Calculated properties

With rev-vdW-DF2//r2SCAN+rVV10, we obtain for the reaction Mg(C5H5)2(g) + H* → MgC5H5* + C5H6(g) (exchange with a surface group; the molecule's C atom bonds to the surface group's H atom, and the rest of the molecule stays on the surface) at a surface N atom on H-covered GaN(000-1) (H on three top atoms in four, 1.05 nm² cell) (remark: not checked against measurements; a lower path may exist) a reaction barrier starting from an intermediate, E_act of 1.32 eV, a ΔE‡ measured from the infinitely separated reactants of 0.41 eV and an Ea,rev (from an intermediate) of 0.58 eV.

Calculations on the etch step HBr(g) → Br (on 1 Al) + H (on 1 O) (HBr splitting its H-Br bond, starting over Al and O) on clean α-Al2O3(0001) (1.37 nm² cell) with r2SCAN+rVV10 (remark: not checked against measurements; no saddle was found) yield an activation barrier relative to the initial state of 0.00 eV.

Calculations on the reaction O-H* + Si2H6 → O-SiH3* + SiH4 (first ligand exchange) on non-crystalline SiO2 with 4.1 surface OH per nm² (1.45 nm² cell) with r2SCAN+rVV10 (remark: this method missed its lab check on barriers; one patch of a glass that a learned potential made) yield a transition-state energy relative to the adsorbed state of 1.84 eV, a ΔE‡ measured from the infinitely separated reactants of 1.33 eV, an Ea,rev (from adsorbed products) of 2.71 eV and an effective energy barrier including the desorption step (largest climb from any state to any later state) of 1.84 eV.

Calculations on the reaction O-H* + Zr(NEtMe)4 → O-Zr(NEtMe)3* + HNEtMe (first ligand exchange) on monoclinic ZrO2(-111) with a bridging hydroxyl coverage of 4.5 OH/nm² (1.33 nm² cell) with RPBE//r2SCAN+rVV10 (remark: r2SCAN+rVV10 missed its lab check on barriers; crowded by its periodic images) yield a transition-state energy relative to the adsorbed state of -0.10 eV, a ΔE‡ measured from the infinitely separated reactants of 1.55 eV and an Ea,rev (from adsorbed products) of 0.88 eV.

With r2SCAN+rVV10, we obtain for the reaction SiH2Cl2(g) → SiH2Cl* + Cl* (dissociative adsorption; the two halves go to the two atoms of one dimer) at whichever two nearby dimer atoms give the lowest path (bare Si and bare Si) on clean Ge(001)-2×1 whose outermost atomic layer is Si (2.56 nm² cell) (remark: this method missed its lab check on barriers) a transition-state energy relative to the adsorbed state of 0.04 eV, a ΔE‡ measured from the infinitely separated reactants of -0.38 eV, an Ea,rev of 1.95 eV and an effective energy barrier (largest climb from any state to any later state on the path) of 0.04 eV.

Calculations on the etch step (*Si)2(*SiF)Si• + ClF3(g) → (*Si)2(*SiF)SiF + ClF2(g) (the dangling bond taking F from ClF3) on mono-F-terminated Si(100)-(2×1) (one F bonded to each dimer atom) (1.18 nm² cell) with r2SCAN+rVV10 (remark: this method missed its lab check on barriers; no saddle was found; semilocal DFT tends to lower or remove radicals' barriers) yield an activation barrier relative to the initial state of 0.00 eV.

Calculations on the reaction Mo(PhEt)2 → Mo(PhEt)* + PhEt (Mo(PhEt)2 = bis(ethylbenzene)molybdenum) at a full inhibitor layer of butanal (bound by butanal → C4H8O*; 0.9 per nm²) on a-Si3N4 slab terminated by NH2 (4.3 nm⁻²) and NH (4.3 nm⁻²) (1.16 nm² cell) with rev-vdW-DF2//r2SCAN+rVV10 (remark: not checked against measurements; crowded by its periodic images; from a constrained structure, not a true saddle; its edge-sharing tetrahedra may be unusually reactive; one patch of a glass that a learned potential made; the slab has a lower form) yield a ΔE‡ (from the adsorbed state) of 1.46 eV.

Calculations on the reaction Mo(NtBu)2(NMe2)2 → Mo(NtBu)(NMe2)2* + NtBu* (Mo(NtBu)2(NMe2)2 = bis(tert-butylimido)bis(dimethylamido)molybdenum) on bare tungsten(110) (1.48 nm² cell) with RPBE//r2SCAN+rVV10 (remark: r2SCAN+rVV10 missed its lab check on barriers; other bonds change too; the saddle covers only part of the step) yield a ΔE‡ (from the adsorbed state) of -0.10 eV and a transition-state level, with the zero of energy at the separated reactants of -0.64 eV.

Calculations on the reaction phenol → C6H5O* + H* (by C-H scission, on the surface's metal atoms) on clean (100)-oriented TiN surface (1.16 nm² cell) with RPBE//r2SCAN+rVV10 (remark: r2SCAN+rVV10 missed its lab check on barriers) yield a ΔE‡ (from the adsorbed state) of 1.58 eV and a transition-state level, with the zero of energy at the separated reactants of 1.93 eV.

With RPBE//r2SCAN+rVV10, we obtain for the reaction C (second layer) + Si (top layer) → C (top layer) + Si (second layer) (direct exchange between the top two layers; the two bonded atoms swap places directly, with no adatom or vacancy to help) on Si(001)-2x1:H (2.36 nm² cell) (remark: not checked against measurements; a spin crossing wasn't calculated; a structure isn't fully relaxed; its electronic state is in doubt) a barrier height of 2.80 eV and an Ea,rev of 3.26 eV.